Computed values

[r2SCAN meta-GGA] amorphous indium gallium oxide with an atomic In:Ga ratio of 3:1, In atom (with a share of the trapped electrons; neighbours O at 2.11, 2.11, 2.26 and 2.42 Å; nearest metal Ga at 2.74 Å; 1.66 Å from the defect) at an O vacancy holding one H (charge -1; as H on metal; the missing O was bonded to 3 In and 1 Ga; nearest metals Ga at 1.3 Å, In at 1.7 Å, In at 2.6 Å, In at 2.6 Å and In at 3.7 Å) (remark: not checked against measurements; a learned potential made the glass; metals trap two of the electrons, and in HSE06 such forms are almost never as stable as charge +1; without the cell's charged background, about 0.2 eV higher per unit of positive charge; with the core hole its sign may differ): initial-state In 1s binding-energy shift (relative to its element's mean in the defect-free film) = -0.03 eV, initial-state In 1s binding-energy shift (relative to the same atom without the defect) = 0.28 eV
[PBEsol ΔSCF on r2SCAN+rVV10 geometries] Ru(0001), with a quarter layer of O in hcp hollows (2×2), N atom (in FN; bonded to F, and to 3 Ru of the surface) of reacted NF3 (split into FN (on Ru) and 2 × F (on Ru)), coverage 0.99 per nm² (remark: not checked against measurements; other products may be lower): core-level N 1s binding-energy shift (relative to N bonded to 3 F in gaseous NF3, after adding the adsorbate-free surface's work function) = -9.53 eV
[harmonic transition-state theory on RPBE//rev-vdW-DF2] dissociation of adsorbed Al(CH3)Cl into adsorbed Al(CH3) and Cl on Co(0001): log10 of the forward rate constant in s⁻¹ (200 °C) = 11.6, log10 of the forward rate constant in s⁻¹ (300 °C) = 11.7, log10 of the forward rate constant in s⁻¹ (400 °C) = 11.8, log10 of the backward rate constant in s⁻¹ (300 °C, per site at unit coverages) = 10.3
[RPA@PBEsol//r2SCAN+rVV10] AlMe3 adsorbed on TiN(111), with a full layer of NH in the places of the next N, molecular adsorption, coverage 1.08 nm⁻² (remark: not checked against measurements; an idealized termination; counts from the monomer, though the vapour can be largely dimers): adsorption energy (negative if bound) = -0.74 eV
[r2SCAN+rVV10] rutile TiO2 with 2 Ti replaced by La and 2 interstitial hydrogen in a supercell of 8 formula units, lowest-energy configuration found, zero stress, space group P-1, axes of the ideal rutile cell with a ≤ b (remark: not checked against measurements; the rutile cell is probably only metastable; the rutile cell is partly reconstructed; functionals disagree on whether it's polar; undoped rutile TiO2 comes out much too soft; includes local shifts around the defects): ionic polarization from formal charges = 0.0 μC/cm²
[CCSD(T)//ωB97X-D3(BJ)] electron-impact ion-pair formation from gas-phase NH2OH yielding NH2⁺ and OH⁻, parent molecule: hydroxylamine (remark: not checked against measurements): thermochemical threshold energy at 0 K = 11.97 eV
[r2SCAN+rVV10] La-doped wurtzite Ga0.75Sc0.25N with La on 2.08% of cation sites, 0 GPa, Ga35Sc12LaN48 quasirandom supercell, single configuration, one polar domain (remark: this method missed its lab check): piezoelectric constant d33 = 9.5 pm/V, piezoelectric constant d31 = -3.9 pm/V, piezoelectric constant d15 = -4.2 pm/V, piezoelectric constant d33,f of a clamped film (along c) = 6.03 pm/V
[ωB97X-D3(BJ)] product-side complex on the gas-phase ligand-exchange pathway from ScBr3 + AlI3 to ScBr2I + AlBrI2, spin-zero state: Sc-Br distance (bond that the reaction breaks) = 2.58 Å, Sc-Br Mayer bond order (bond that the reaction breaks) = 0.67, Al-I distance (bond that the reaction breaks) = 4.83 Å, Al-I Mayer bond order (bond that the reaction breaks) = 0.00, Sc-I distance (bond that the reaction forms) = 2.59 Å, Sc-I Mayer bond order (bond that the reaction forms) = 1.23
[PBEsol on rescaled r2SCAN geometries] Mo (Im-3m), free-standing 2.9 nm thick (110) film, 13 atomic layers, 300 K, current along [1-1-1] (remark: not checked against measurements): ballistic conductance per width = 49.2 G₀/nm, ballistic conductance per cross-sectional area = 1.33 ×10¹⁵ S/m², ratio to the bulk's ballistic conductance per area = 1.03, ratio to the bulk's conductivity (at the same constant relaxation time) = 0.896
[r2SCAN+rVV10] T-phase (P42/nmc) HfO2 (101) film with 5 layers of metal ions and vacuum on both sides, indices referred to a 3.6 × 3.6 × 5.2 Å cell, 1 O adsorbed as peroxide per 45 Å² surface cell on each side (remark: the same calculation in HSE06 missed its lab check; the k-mesh can miss a band edge): ionisation energy (from the bulk band edge, mean of both faces) = 8.28 eV
[rev-vdW-DF2] otherwise hydrogen-terminated 4H-SiC(11-20) surface, band of the Si-H stretch of SiH3 bonded to C (the higher in wavenumber of 2 such; one mode per cell) at the reacting site after the step SiH4(g) → SiH3* + H* (at two bonded surface atoms (bare Si and bare C)), cell area 1.1 nm² (remark: not checked against measurements; the product may have lower forms): infrared intensity (per cell, field normal to the surface) = 13 km/mol
[DD-PBE0 on r2SCAN geometries] interstitial K in amorphous SiOCN containing 11% H, q = +1 e, averaged over the simulation cells (remark: not checked against measurements; the glass is a bond-switching model): barrier to migrate 10 Å from its lowest site = 1.06 eV
[r2SCAN meta-GGA] amorphous InGaZnO4, O atom (bonded to 1 In and 2 Ga; 3.95 Å from the defect) at interstitial H (charge +1; as a hydroxyl; nearest metals Zn at 2.5 Å, Ga at 2.5 Å, In at 2.6 Å, In at 3.4 Å and In at 3.4 Å) (remark: not checked against measurements; a learned potential made the glass; without the cell's charged background, about 0.2 eV higher per unit of positive charge; with the core hole its sign may differ): initial-state O 1s binding-energy shift (relative to its element's mean in the defect-free film) = 0.05 eV, initial-state O 1s binding-energy shift (relative to the same atom without the defect) = 0.05 eV
[optB88-vdW//rev-vdW-DF2] Cu(cyclo[CCHCHCHCH])(P(CH3)3) adsorbed on Al-terminated θ-CuAl2(001) (remark: the same calculation in rev-vdW-DF2 missed its lab check; some starts fell apart, so it may be short-lived): formation energy (against Cu(s), CH4(g), PH3(g) and H2(g)) = 5.75 eV
[HSE06 hybrid DFT] Hf substituting for W adjacent to V_S in free-standing monolayer 2H-WS2 (remark: such sites, shapes and spins missed their lab check): distance from the Hf atom to its nearest neighbour, S (charge +1) = 2.46 Å, Bader charge of the Hf atom (charge +1) = 1.92 e, distance from the Hf atom to its nearest neighbour, S (charge 0) = 2.45 Å, Bader charge of the Hf atom (charge 0) = 1.90 e, net spin moment (charge -1) = 1 μB, distance from the Hf atom to its nearest neighbour, S (charge -1) = 2.47 Å
[HSE06 hybrid DFT] gallium mononitride, nitrogen-on-gallium antisite defect, charge +3, spin 1/2, about Cs symmetry, nucleus: Ga with 4 N at 1.93 to 1.97 Å, 4.96 Å from the atom with the most spin (remark: rough, as it's sensitive to the k-mesh; the isotropic part lacks core polarization): isotropic ⁶⁹Ga hyperfine coupling a = -3.95 MHz, axial ⁶⁹Ga hyperfine coupling b (A∥ = a + 2b) = 0.37 MHz
[ωB97M(2)//PBE0-D3(BJ)] gas-phase reaction HfCp2(OH)2 → HfCp2(OH) + OH (remark: not checked against measurements): bond dissociation enthalpy at 298 K = 471.4 kJ/mol
[CCSD(T)//PBE0-D3(BJ)] gas-phase reaction NbCl4I → NbCl4 + I (remark: not checked against measurements): bond dissociation enthalpy at 298 K = 143.5 kJ/mol
[ωB97M-V//ωB97X-D3(BJ)] gaseous MnI2, name: manganese diiodide (remark: not checked against measurements; spin-contaminated): adiabatic ionization energy = 9.49 eV
[r2SCAN meta-GGA] amorphous InGaZnO_x (In/Ga/Zn molar ratio 3/1/1), In atom (bonded to 5 O; 3.30 Å from the defect) at an O vacancy holding two H (charge +2; as one H on metal and a hydroxyl; the missing O was bonded to 2 In and 2 Zn; nearest metals In at 2.0 Å, Zn at 2.2 Å, In at 2.4 Å, Zn at 2.7 Å and Zn at 3.1 Å) (remark: not checked against measurements; a learned potential made the glass; without the cell's charged background, about 0.2 eV higher per unit of positive charge; with the core hole its sign may differ): initial-state In 1s binding-energy shift (relative to its element's mean in the defect-free film) = 0.47 eV, initial-state In 1s binding-energy shift (relative to the same atom without the defect) = 0.11 eV
[RPBE//rev-vdW-DF2] surface decomposition of HN(CH3)2* to N(CH3)2* + H* on the Si termination of TiSi2(111) in the C54 phase (remark: not checked against measurements): reaction energy (each species adsorbed separately) = 0.14 eV
[HSE06-D3(BJ)//r2SCAN+rVV10] β-ZrF4(100) with one added ZrF4 unit, reaction Zr* + F* + HCl(g) → ZrCl* + HF(g) at the added Zr atom (originally bonded to 6 F), 1.54 nm² cell (remark: not checked against measurements): reaction energy of the ligand's uptake = 0.20 eV
[r2SCAN + a Boltzmann size-effect model] Ni5Al3 (Cmmm, #65), orientation-averaged, single crystal, fully diffuse surfaces, a < b (remark: not checked against measurements; its bulk resistivity comes from a calculation that missed its lab check): thin-film resistivity at 295 K (5 nm thick) = 26.5 μΩ cm, thin-film resistivity at 295 K (10 nm thick) = 20.1 μΩ cm, thin-film resistivity at 295 K (20 nm thick) = 16.7 μΩ cm, thin-film resistivity at 295 K (50 nm thick) = 14.6 μΩ cm
[r2SCAN+rVV10//rev-vdW-DF2] elementary step Si2H6* + Cl* → SiH3SiH2* + HCl* on W(110) (remark: not checked against measurements; an adsorbate has partly split): reaction energy (each species adsorbed separately) = 2.28 eV
[r2SCAN meta-GGA] wurtzite Al0.75Sc0.25N doped with O (6.25% of anion sites), charge-compensated by cation vacancies (2.08% of cation sites), σ = 0, Al35Sc12N45O3 SQS (one configuration), homogeneous P reversal, wurtzite → h-BN-like → inverted wurtzite (remark: not checked against measurements): switching barrier = 134.2 meV per formula unit, energy of the reversed state relative to the start, with the dopants left in place = 10.7 meV per formula unit
[ωB97M-V//ωB97X-D3(BJ)] gas-phase dissociative ionization e⁻ + AlMe2(dmp) → AlMe(dmp) + CH3⁺ + 2 e⁻, dmp: 3-dimethylaminopropyl (remark: not checked against measurements): thermochemical threshold energy at 0 K = 13.54 eV
[r2SCAN+rVV10] clean NiSi(010) slab (Miller indices referred to the Pnma cell with b shortest), surface Ni atom (bonded to 4 Si, and to F of the adsorbate; 0.2 Å above the adsorbate-free surface's top heavy atom) beside reacted MoF6 (split into F4Mo (on Ni and Si) and 2 × F (on Si)), surface coverage 0.89 nm⁻² (remark: the thin slab distorts; the surface is metastable, as it has a lower form; other products may be lower): shortest bond length Ni-Si = 2.28 Å, longest bond length Ni-Si = 2.42 Å, bond length Ni-F (to the adsorbate) = 2.06 Å
[HSE06 on r2SCAN+rVV10 geometries] polar orthorhombic (Pca21) Hf0.5Zr0.5O2 with Ca on 3.12% of the cation sites and compensating vacancies on 1.56% of the O sites, clamped to the polar phase's (111) plane at -2% biaxial strain, in its own lowest orientation, one quasi-random Zr16Hf15CaO63 cell (remark: not checked against measurements): theoretical band gap (counting any defect levels) = 5.18 eV
[LAK on r2SCAN geometries] amorphous indium gallium oxide with an atomic In:Ga ratio of 1:5, O atom (bonded to 3 Ga; 3.33 Å from the defect) at an O vacancy holding two H (charge 0; as two H on metals; the missing O was bonded to 1 In and 3 Ga; nearest metals Ga at 2.1 Å, Ga at 2.1 Å, In at 2.3 Å, Ga at 2.8 Å and In at 3.5 Å) (remark: such values missed their lab check; a learned potential made the glass): quadrupole coupling C_Q of ¹⁷O = 5.19 MHz
[PBE0-D3(BJ) on r2SCAN+rVV10 geometries] amorphous organosilica (SiCOH) with a quarter of its siloxane linkages replaced by Si-CH2-Si (represented by Si32C16O48H32), reaction Si-C + HF → Si-F + H-C of one molecule with one Si-C bond, at one 1.85 Å Si–C linkage selected for a low-energy saddle point, target Si bonded to 2 O and 2 C, leaving C to 2 H and 2 Si, with Si–C–X angles of 107°, 108° and 120° (remark: the same calculation in r2SCAN+rVV10 missed its lab check on reaction energies; the glass is a bond-switching model): reaction energy (from the free gas and the empty glass, negative if favourable) = -1.44 eV
[RPBE//rev-vdW-DF2] the reaction cyclo[CH(SiI2)CHCHCHCH]* → cyclo[CH(SiI)CHCHCHCH]* + I* on Ni-terminated δ-Ni2Si(100) (axes b < a < c): activation barrier from the adsorbed reactant = 0.07 eV
[ωB97M-V/C-PCM//B3LYP-D4] the aqueous cleavage of the Ga-N bond of Ga(OH)2(H2O)-NHGa(OH)2(H2O) (a cluster model of GaN) by Cl⁻, 3 further explicit waters, etchant at 1 mol/L, a path on which the metal first binds the new group (remark: this method missed its lab check; in ωB97M-V/SMD it lies below a neighboring minimum, so is no barrier from that side; includes the metal's uptake of water; the metal may hold too few waters; forms with a further bridge, which can be much lower, were left out): Gibbs energy of the first transition state relative to the separated reactants (Ga-Cl forms and H transfer, 25 °C) = -3.5 kJ/mol